First-principles data

O vacancy near the interface of amorphous Al₂O₃ on bixbyite In₂O₃(001), at a depth of 4.8 Å inside the bixbyite In₂O₃, measured from interface 2, with 4 In nearest neighbours; r2SCAN meta-GGA (remark: one site in one model; not converged with the cell's size; the same calculation in HSE06 missed its lab check); thermodynamic charge transition level ε(+2/+1) above the valence-band maximum of bixbyite In₂O₃ 1.64 eV